First-principles data

Compound & Symmetry & Method & Remark & Energy relative to the composition-weighted average of HfNiAl$_{5}$ and ScNiAl$_{5}$ in their P4/mmm forms [meV atom⁻¹] \\
\hline
HfScNi2Al10 & I4/mmm & PBEsol & doubtful & -0.278 \\